{"formula": "tetragonal RbCdP", "sg": "P4/nmm", "case": "at the lattice parameters of KCdP", "xc": "DFT-HSE06", "calculated VBM–CBM gap [eV]": 1.16}
{"formula": "Ti3Zn2Si", "sg": "P4/mmm", "case": "on the lattice of Ti3Zn2Ga", "xc": "DFT-HSE06", "electronic DOS in a window of about ±0.2 eV centered on the Fermi energy [states/eV per atom]": 0.650}